Simulation summary

1. GaAs, (S_As–H_i) defect complex, charge +1, spin 1/2, about C3v symmetry, nucleus: S with 1 H at 1.60 Å and 3 Ga at 2.45 Å, part of the defect and with the most spin: HSE06 hybrid DFT (remark: this charge is never the stable one; the isotropic part lacks core polarization) ³³S A-tensor eigenvalue with the smallest absolute value 52.3 MHz, ³³S HFC tensor principal component (intermediate in magnitude) 52.3 MHz, ³³S A-tensor eigenvalue with the largest absolute value 151 MHz